First-principles data

1. Ta3Nb2 in C2/m: DFT (LDA) formation energy 0.00 eV atom⁻¹
2. TiNbRu2 in P4/mmm, (110) surface, 6.6 Å film: SevenNet-0 (machine-learned potential) surface energy γ 1.54 J m⁻²